DFT results

## La2FeGaO6 [#14]
r2SCAN+U results
volume: 12.0 Å³/atom

## Ga4GeSb2Se [#121], neutral Se vacancy (V_{Se}), Se-rich
r2SCAN+rVV10 results
formation energy: 3.54 eV